Simulation summary

monoclinic Sr3PdZn (No. 11) by r2SCAN meta-GGA => interband ε2 at 0.5 eV 53, interband ε2 at 0.75 eV 29, interband ε2 at 1 eV 20, interband ε2 at 1.25 eV 15, interband ε2 at 1.5 eV 12, interband ε2 at 2 eV 9.5